Calculated properties

Crystal; Space group; System; Functional; Remark; Result
monoclinic Cu2ZrS3; P21/m; -; rVV10; -; theoretical E_g 0.52 eV
TaNbP2; Pc; O substituting for P (next to 1 Nb and 5 Ta), 1 in 16; mBEEF; doubtful: it includes the strain energy of another functional's geometry; energy of substitution -0.16 eV
rhombohedral BaRhCu2; R3m; Sr_Ba center, 1-in-8 replacement; r2SCAN+D3(BJ)-ATM; -; near-Fermi-level density of states (DOS, window half-width ≈ 0.4 eV) 0.528 states/eV per atom
trigonal HfZrAsP; P-3m1; -; MACE-MPA-0 (machine-learned potential); -; lowest Γ-point phonon frequency excluding acoustic modes (imaginary reported as negative) 80.96 cm^-1
Co2Ni2InSb; P-6m2; (11-20) surface, 6.4 Å film; DFT (PBEsol); not the ground state; total magnetic moment per atom 0.51 μB/atom
trigonal WMoSe2Te2; P-3m1; Nb_W center, 1-in-6 replacement; optB88-vdW; -; "theoretical largest eigenvalue gap in the neighborhood of the Fermi level 0.228 eV; theoretical energy of the lowest unoccupied state relative to the highest occupied state 0.000 eV"
tetragonal Nb5W3(110) surface; P4/mmm; 4.5 Å thick layer; rev-vdW-DF2; -; electron work function 4.61 eV
monoclinic TiVS3; P21/m; -; MACE-MPA-0 (machine-learned potential); -; "modulus of rigidity (Hill average) 51.81 GPa; Young's modulus (Voigt–Reuss–Hill average) 125.5 GPa; Voigt-Reuss-Hill Poisson ratio ν_VRH 0.211; longitudinal sound velocity v_l (polycrystalline) 6.014 km/s; speed of sound (shear waves, polycrystal) 3.641 km/s; Debye characteristic temperature from elastic data 470.0 K"
Ba3ScSn2O9; P-3m1; S substituting for O (next to 2 Sn), 1 in 18; DFT (r2SCAN); -; near-Fermi-level density of states (DOS, window half-width ≈ 0.4 eV) 0.558 states/eV per atom
orthorhombic GeSi7; Pmn21; V_Si[0] center (site 7 of 7), 32-atom cell, Si-rich growth conditions; DFT-LDA; doubtful: it includes the strain energy of another functional's geometry; energy of formation 2.82 eV
tetragonal La2Ni4SbAs3; P-4m2; Si_Sb center, 1-in-4 replacement; DFT (PBEsol); -; energy of substitution -0.74 eV
MoO2; -; film, in (111) orientation,, slab thickness of about 8 Å; WC; -; total magnetic moment per atom 0.66 μB/atom
AlMo6; C2/m; -; vdW-DF-C09; -; theoretical E_g 0.00 eV
tetragonal CaZn2AlSi; I-4m2; Zn_Si[0] center, 25 atoms per supercell, pure elements as reference; PET-OMAD-S (machine-learned potential); -; energy of formation 0.03 eV
tetragonal AgCuZn2(100) surface; I-4m2; 7.4 Å thick layer; DFT (PBEsol); -; surface energy γ 1.34 J/m2
V2Ru2Ga; Cmcm; (110) surface, 8.9 Å film; DFT-LDA; -; near-Fermi-level density of states (DOS, window half-width ≈ 0.2 eV) 0.849 states/eV per atom
NaCl-type ScSe; -; Re_Sc center, 1-in-16 replacement; rev-vdW-DF2; -; near-Fermi-level density of states (DOS, window half-width ≈ 0.4 eV) 0.583 states/eV per atom
Cd3ZnS2Te2; Pmm2; As substituting for Te (next to 2 Cd and 2 Zn), 1 in 8; DFT (r2SCAN); -; "a 4.201 angstrom; cell length b 4.332 angstrom; unit-cell parameter c 12.26 angstrom; average of the 4 shortest interatomic distances from the doping site 2.502 angstrom; relative variation of the volume per atom -1.665 %"
rhombohedral BaCa2Zn2Ga2; R-3m; -; DFT (r2SCAN); -; formation energy per atom -0.41 eV/atom
Sc2N; R-3m; -; SevenNet-0 (machine-learned potential); without LO-TO splitting; highest phonon wavenumber at q = 0 (without LO–TO splitting) 495 cm^-1
rhombohedral In8As7Sb; R3; N_As center (site 2 of 3), 1-in-14 replacement; DFT (r2SCAN); -; energy of substitution 1.61 eV
rhombohedral Ti2AlC(11-20) surface; R3m; 7.6 Å thick layer; HISS; -; near-Fermi-level density of states (DOS, window half-width ≈ 0.2 eV) 0.409 states/eV per atom
orthorhombic La2Ru2Al(100) surface; Immm; 8.0 Å thick layer; hybrid DFT (HSE06); -; theoretical E_g 0.00 eV
BaZn3Ga4; P4/mmm; Ge substituting for Ga, 1 in 16; BEEF-vdW; -; near-Fermi-level density of states (DOS, window half-width ≈ 0.4 eV) 0.368 states/eV per atom
BaMg2AgGe; I4mm; Si substituting for Ge, 1 in 5; DFT (PBEsol); -; energy of substitution 0.37 eV
monoclinic Ga6P5Sb; Cm; Cd_Ga center (site 1 of 4), 1-in-18 replacement; DFT (r2SCAN); -; energy of substitution 1.17 eV
Co2PtNi2Al5; P4mm; neutral Al vacancy (next to 5 Al, 4 Co and 4 Pt), 40-atom cell, from the pure elements; DFT (PBEsol); -; energy of formation 2.27 eV
tetragonal MgLaSn; I4/mmm; V_Sn[0] center, 30-atom supercell; DFT (r2SCAN); -; near-Fermi-level density of states (DOS, window half-width ≈ 0.4 eV) 0.528 states/eV per atom
tetragonal CaScSb(100) surface; I4/mmm; 4.5 Å thick layer; DFT (PBEsol); -; surface energy γ 0.97 J/m2
orthorhombic Al3BP3As(100) surface; Pmm2; 9.2 Å thick layer; DFT-LDA; doubtful: it includes the strain energy of another functional's geometry; surface energy γ 0.96 J/m2
orthorhombic Mg2CdS3(010) surface; Fdd2; 6.0 Å thick layer; DFT (PBEsol); -; theoretical E_g 2.63 eV
hexagonal Ag3In(0001) surface; P63/mmc; 9.5 Å thick layer; SCAN+rVV10; doubtful: it includes the strain energy of another functional's geometry; surface energy γ 0.97 J/m2